First-principles data

TiN(001)/a-SiO2/TiN(001) (+1.7 O/nm²), Si atom (bonded to 3 O at 1.61 to 1.71 Å and 1 Si at 2.46 Å; 1.5 Å from the defect's centre; 3.0 Å into the amorphous SiO2 from the electrode's outer plane) at an O vacancy (3.9 Å into the amorphous SiO2 from the electrode's outer plane) in a stack by r2SCAN ΔSCF (remark: atoms' shifts narrowly missed their lab check; one small model of the interface; the oxide's binding energies are probably too high) -> Si 2p core-electron binding energy (CEBE) from the Fermi level, with one-line calibration to experiment 102.51 eV
all-amorphous HfO2-on-InGa3Zn2O8 stack, added Si atom (bonded to 4 O at 1.62 to 1.66 Å; 3.0 Å into the amorphous InGa3Zn2O8 from the interface) at Si on Ga's site with added H (charge +2; 1.8 Å into the amorphous InGa3Zn2O8 from the interface) in a stack by r2SCAN ΔSCF on HSE06 geometries (remark: atoms' shifts narrowly missed their lab check; one small model of the interface; includes a wider rearrangement of the stack) -> Si 2p peak position (binding energy, amorphous InGa3Zn2O8 VBM at zero, calibrated to one experimental peak) 100.75 eV